DFT results

PdSiSe3 (No. 12); r2SCAN's bands fitted to HSE06's (with spin-orbit coupling); input bandgap (HSE06+SOC) 1.82 eV
AgCuB2Se4 (I-4), temperature: 900, bands: hse06, carriers: electrons, doping: 19; r2SCAN's bands fitted to HSE06's (with spin-orbit coupling); input bandgap (HSE06+SOC) 2.58 eV
Ge2Si2IBr (P3m1), temperature: 300, bands: hse06, carriers: electrons, doping: 19; r2SCAN's bands fitted to HSE06's (with spin-orbit coupling); input bandgap (HSE06+SOC) 1.05 eV
cubic ScN; r2SCAN's bands fitted to HSE06's (with spin-orbit coupling); input bandgap (HSE06+SOC) 0.89 eV
CsInSb2As2 (C2), temperature: 600, bands: hse06, carriers: electrons, doping: 19; r2SCAN's bands fitted to HSE06's (with spin-orbit coupling); input bandgap (HSE06+SOC) 1.54 eV
CsIr5S8 (No. 12), temperature: 600, bands: hse06, carriers: holes, doping: 19; r2SCAN's bands fitted to HSE06's (with spin-orbit coupling); input bandgap (HSE06+SOC) 1.64 eV
TlCu2VTe4 (No. 9), temperature: 600, bands: hse06, carriers: holes, doping: 19; r2SCAN's bands fitted to HSE06's (with spin-orbit coupling); input bandgap (HSE06+SOC) 0.85 eV
AgIn5Te8 (P-42m); r2SCAN's bands fitted to HSE06's (with spin-orbit coupling); input bandgap (HSE06+SOC) 0.89 eV